{"compound": "YIrB4", "space_group": "Cmmm", "method": "r2SCAN meta-GGA", "plasma energy [eV]": 3.94, "root-mean-square Fermi velocity [×10⁵ m/s]": 5.89, "ρ_0 × λ [×10⁻¹⁶ Ω m²]": 19.7, "ω_p,min [eV]": 3.23, "maximum plasma frequency [eV]": 4.91, "ρλ product along the best axis [×10⁻¹⁶ Ω m²]": 13.3}
{"compound": "EuMoO4Br", "space_group": "P-1, no. 2", "method": "r2SCAN meta-GGA", "plasma energy [eV]": 0.89, "root-mean-square Fermi velocity [×10⁵ m/s]": 1.16, "ρ_0 × λ [×10⁻¹⁶ Ω m²]": 178, "ω_p,min [eV]": 0.12, "maximum plasma frequency [eV]": 1.52, "ρλ product along the best axis [×10⁻¹⁶ Ω m²]": 72.5}
{"compound": "Cu9Au2Ge", "space_group": "P4/mmm, no. 123", "method": "r2SCAN meta-GGA", "plasma energy [eV]": 7.52, "root-mean-square Fermi velocity [×10⁵ m/s]": 9.53, "ρ_0 × λ [×10⁻¹⁶ Ω m²]": 8.62, "ω_p,min [eV]": 7.42, "maximum plasma frequency [eV]": 7.57, "ρλ product along the best axis [×10⁻¹⁶ Ω m²]": 8.33}
{"compound": "Nb2VSe2S4", "space_group": "P3m1, no. 156", "method": "r2SCAN+rVV10", "plasma energy [eV]": 1.33, "root-mean-square Fermi velocity [×10⁵ m/s]": 2.08, "ρ_0 × λ [×10⁻¹⁶ Ω m²]": 71.9, "ω_p,min [eV]": 0.33, "maximum plasma frequency [eV]": 1.61, "ρλ product along the best axis [×10⁻¹⁶ Ω m²]": 49.8}
{"compound": "Sr4Ca3Sn3N2", "space_group": "Cmmm", "method": "r2SCAN meta-GGA", "plasma energy [eV]": 1.20, "root-mean-square Fermi velocity [×10⁵ m/s]": 4.75, "ρ_0 × λ [×10⁻¹⁶ Ω m²]": 172, "ω_p,min [eV]": 0.45, "maximum plasma frequency [eV]": 1.61, "ρλ product along the best axis [×10⁻¹⁶ Ω m²]": 97.0}
{"compound": "Hf5MoZn4", "space_group": "P4/mmm", "method": "r2SCAN meta-GGA", "plasma energy [eV]": 3.12, "root-mean-square Fermi velocity [×10⁵ m/s]": 4.03, "ρ_0 × λ [×10⁻¹⁶ Ω m²]": 21.6, "ω_p,min [eV]": 1.78, "maximum plasma frequency [eV]": 3.61, "ρλ product along the best axis [×10⁻¹⁶ Ω m²]": 16.3}
{"compound": "Zr2AuAl2", "space_group": "P4/mbm, no. 127", "method": "r2SCAN meta-GGA", "plasma energy [eV]": 2.47, "root-mean-square Fermi velocity [×10⁵ m/s]": 4.09, "ρ_0 × λ [×10⁻¹⁶ Ω m²]": 33.6, "ω_p,min [eV]": 1.66, "maximum plasma frequency [eV]": 3.59, "ρλ product along the best axis [×10⁻¹⁶ Ω m²]": 16.0}
{"compound": "Ba2CuZn", "space_group": "Amm2", "method": "r2SCAN meta-GGA", "plasma energy [eV]": 3.19, "root-mean-square Fermi velocity [×10⁵ m/s]": 4.26, "ρ_0 × λ [×10⁻¹⁶ Ω m²]": 21.5, "ω_p,min [eV]": 2.64, "maximum plasma frequency [eV]": 3.61, "ρλ product along the best axis [×10⁻¹⁶ Ω m²]": 17.8}
{"compound": "Mg5Ni4Cu", "space_group": "P4/mmm, no. 123", "method": "r2SCAN meta-GGA", "plasma energy [eV]": 4.98, "root-mean-square Fermi velocity [×10⁵ m/s]": 6.05, "ρ_0 × λ [×10⁻¹⁶ Ω m²]": 12.8, "ω_p,min [eV]": 4.61, "maximum plasma frequency [eV]": 5.16, "ρλ product along the best axis [×10⁻¹⁶ Ω m²]": 11.5}
{"compound": "CaY3Zn2", "space_group": "P4/mmm, no. 123", "method": "r2SCAN meta-GGA", "plasma energy [eV]": 2.63, "root-mean-square Fermi velocity [×10⁵ m/s]": 2.69, "ρ_0 × λ [×10⁻¹⁶ Ω m²]": 22.0, "ω_p,min [eV]": 1.78, "maximum plasma frequency [eV]": 2.97, "ρλ product along the best axis [×10⁻¹⁶ Ω m²]": 18.2}
{"compound": "HfV3C2As2", "space_group": "P3m1, no. 156", "method": "r2SCAN meta-GGA", "plasma energy [eV]": 3.01, "root-mean-square Fermi velocity [×10⁵ m/s]": 3.82, "ρ_0 × λ [×10⁻¹⁶ Ω m²]": 21.8, "ω_p,min [eV]": 2.99, "maximum plasma frequency [eV]": 3.03, "ρλ product along the best axis [×10⁻¹⁶ Ω m²]": 21.5}
{"compound": "Ca3Pd5In6", "space_group": "Pmmn, no. 59", "method": "r2SCAN meta-GGA", "plasma energy [eV]": 4.05, "root-mean-square Fermi velocity [×10⁵ m/s]": 5.12, "ρ_0 × λ [×10⁻¹⁶ Ω m²]": 16.8, "ω_p,min [eV]": 2.90, "maximum plasma frequency [eV]": 5.10, "ρλ product along the best axis [×10⁻¹⁶ Ω m²]": 11.0}